NiCoS4 (C2/m) was studied in r2SCAN+rVV10, where its formation energy equals -0.38 eV per atom. The (010) face of SnCdCu$_{2}$Te$_{3}$S (Cm) (terminated by a half-occupied layer of Te over Cu, from the bulk band edges) was studied in r2SCAN+rVV10, where its electron affinity equals 4.87 eV. Within r²SCAN, the (001) face of CuRh$_{2}$Y$_{2}$Si$_{3}$ (Amm2) (terminated by Cu over Si) is found to have a workfunction of 3.87 eV. C$_{2}$H$_{3}$KS$_{3}$ (P2$_{1}$/c) was studied in r2SCAN+rVV10, where its exfoliation energy normalised by in-plane area equals 15.3 meV/Å², its energy cost per atom of exfoliating a layer equals 35 meV atom⁻¹, its IE (monolayer) equals 5.01 eV and its single-layer electron affinity equals 2.38 eV. A dilute Mn solute in Ti3Al (Pmmn) was studied in r²SCAN (remark: it replaces Ti), where its solution enthalpy at the solid solubility limit equals 0.48 eV, its ΔV equals -3.6 Å³ per solute atom and its solute magnetic moment equals 3.5 μB. The (110) face of CrAlMnO$_{4}$ spinel (Imma) (terminated by a half-occupied layer of Mn over 2 O, from the bulk band edges) was studied in r2SCAN+U, where its valence band maximum below the vacuum level equals 4.87 eV. GaZnLa$_{3}$Se$_{7}$ (P6$_{3}$) was studied in r2SCAN+rVV10 with HSE06 band edges, where its p-type Fermi-level pinning energy relative to the valence band maximum equals 0.31 eV and its n-type pinning energy below the conduction band minimum equals 1.06 eV. Within r²SCAN, the (001) face of ZnCaF$_{4}$ (I4$_{1}$/a) (terminated by 2 F over CaZn, from the bulk band edges) is found to have an electron affinity of 2.95 eV. Within HSE, the (001) face of Sn$_{4}$C$_{2}$O$_{12}$P$_{2}$ (P2$_{1}$/c) (terminated by a half-occupied layer of Sn over O, from the bulk band edges) is found to have an electron affinity of 3.03 eV. The (010) surface of MnPO4·H2O (C2/c) (ending in 2 O over 2 H and P, from the bulk band edges) was studied in r2SCAN+U, where its electron affinity equals 5.87 eV. Al on Sn's site in SnGe3O8 (Immm) was studied in r2SCAN with HSE06 band edges (remark: further charges may be stable), where its emission linewidth at room temperature for electron capture by the 0 charge state equals 0.69 eV. Fe$_{2}$O$_{5}$P (C2/c) was studied in r2SCAN+U, where its minimum phosphorus–oxygen bond distance d$_{min}$ equals 1.53 Å and its minimum iron–oxygen bond distance d$_{min}$ equals 2.01 Å. Within r2SCAN with HSE06 band edges, Nb substituting for Ti in pre-perovskite lead(II) titanate (I4/m) is found to have an emission linewidth at room temperature for hole capture by the 0 charge state of 0.49 eV. Within r2SCAN+rVV10 with HSE06 band edges, Tb substituting for Mg in alpha-trimagnesium dibismuthide (P$\bar{3}$m1) (1a position (0, 0, 0), optimal growth conditions for forming this defect) (remark: further charges may be stable) is found to have a midgap formation energy of 0.05 eV. Within r2SCAN with HSE06 band edges, a Na vacancy in YNa$_{2}$KSi$_{6}$O$_{15}$ (Imma) (remark: further charges may be stable) is found to have a number of unpaired electrons (q = 0) of 1 and a number of unpaired electrons (q = -1) of 0.00. Within r2SCAN with HSE06 band edges, H at an interstitial site in K$_{3}$P$_{6}$N$_{11}$ (P4$_{1}$32) (in the growth limit that most favours this defect) is found to have a midgap formation energy of 1.42 eV. Within r²SCAN, the (111) face of Rh$_{2}$Sr (Fd$\bar{3}$m) (terminated by Sr over 3 Rh) is found to have a workfunction of 1.79 eV. InBrF (C2/m) was studied in r2SCAN+rVV10, where its formation energy equals -1.73 eV per atom. Within r2SCAN with HSE06 band edges, O vacancy in Ba5Bi2O10 (Cc) (site 4a at 0.45 0.42 0.37, in equilibrium with the phases into which the crystal would decompose) is found to have a midgap formation energy of 0.07 eV. Within r2SCAN with HSE06 band edges, a P vacancy in Ga$_{5}$P$_{3}$Se$_{3}$ (Pmm2) (Wyckoff position 1c at (0.5, 0, 0.75)) (remark: further charges may be stable) is found to have a zero-phonon line (ZPL) for electron capture at q = 0 of 1.23 eV, a Franck-Condon shift d$_{FC}$ for capture of an electron by a center of charge 0 of 0.35 eV, an average phonon energy for electron capture in charge state 0 of 21 meV, a lower bound to the Huang-Rhys S factor for electron capture at a centre in charge state 0 of 16.9, a classical barrier height E$_{b}$ for radiationless electron capture at defect charge 0 of 0.54 eV and a luminescence band maximum for radiative capture of an electron by the defect with charge 0 of 0.88 eV. The (101) face of MnLa$_{2}$BaS$_{5}$ (I4/mcm) (terminated by a half-occupied layer of S over S and La) was studied in r²SCAN, where its sphere-integrated magnetisation of the outermost manganese atoms equals 4.00 μB. Within r2SCAN+rVV10, a self-localized electron in MgSr$_{2}$Sb$_{2}$ (Cmc2$_{1}$) (remark: no self-trapped carrier was found) is found to have an energy gain upon self-trapping of 0.00 eV. Within HSE, Al on Ti's site next to Y on Ti's site in anatase TiO2 (I41/amd) is found to have a binding energy of the complex (isolated defects minus complex) for Al$_{\mathrm{Ti}}^{-1}$ + Y$_{\mathrm{Ti}}^{-1}$ ⇌ (Al$_{\mathrm{Ti}}$–Y$_{\mathrm{Ti}}$)$^{-2}$ of 0.03 eV. Zr substituting for Y in ZnYAsO (P4/nmm) was studied in r2SCAN with HSE06 band edges (remark: further charges may be stable), where its emission linewidth at room temperature for hole capture by the 0 charge state equals 0.35 eV. The Te self-interstitial in HgMg$_{3}$Te$_{4}$ (P$\bar{4}$3m) (in the growth limit that most favours this defect) was studied in r2SCAN+rVV10 with HSE06 band edges, where its midgap formation energy equals 1.69 eV. Within r²SCAN, a dilute Mg solute in kagome Fe3Sn2 (R-3m) (remark: it replaces Sn; with a chemical potential of 0.0 eV for the replaced atom) is found to have an enthalpy of dissolution of the solute from its elemental form of 0.14 eV. B on Si's site next to P on Si's site in HfSiO4 (I41/amd) was studied in HSE, where its (+2/+1) level relative to the valence band maximum equals 0.37 eV, its (+2/+1) level's depth below the conduction band minimum equals 6.88 eV, its (+1/0) level relative to the valence band maximum equals 0.93 eV, its (+1/0) level's depth below the conduction band minimum equals 6.31 eV, its (0/-2) level relative to the valence band maximum equals 5.97 eV and its (0/-2) level's depth below the conduction band minimum equals 1.27 eV. Within HSE, the P self-interstitial in wurtzite gallium monophosphide is found to have a (+1/0) level relative to the valence band maximum of 0.81 eV, a (+1/0) level's depth below the conduction band minimum of 1.36 eV, a (0/-1) level relative to the valence band maximum of 1.20 eV and a (0/-1) level's depth below the conduction band minimum of 0.97 eV. high tridymite (silicon(IV) oxide) was studied in r²SCAN, where its energy above hull (E$_{hull}$) equals 24 meV atom⁻¹, its cohesive energy (E$_{coh}$) equals 6.45 eV per atom and its volumetric mass density equals 1.97 g/cm^3. In the lab, it shows a density of 2.22 g/cm³ (β-tridymite). In the lab, SiO2 (cristobalite) shows a cohesive energy of 1845 kJ/mol, or 6.3739 eV per atom. Within r2SCAN with HSE06 band edges, an O vacancy in bismuth oxyselenide (I4/mmm) (in the growth limit that most favours this defect) (remark: further charges may be stable) is found to have a midgap formation energy of -0.06 eV. The (101) face of Sc$_{4}$GeSe$_{3}$ (I4/mmm) (terminated by ScSe over ScGe and, on the other side, terminated by ScSe over ScSe and ScGe) was studied in r²SCAN, where its average surface energy of the two slab faces equals 0.88 J/m² and its mean tensile surface stress averaged over in-plane directions equals 1.0 N/m. The (110) face of AlRhFeTi (F$\bar{4}$3m) (terminated by AlRhFeTi over AlRhFeTi, from the bulk band edges) was studied in r²SCAN, where its electron affinity equals 4.06 eV.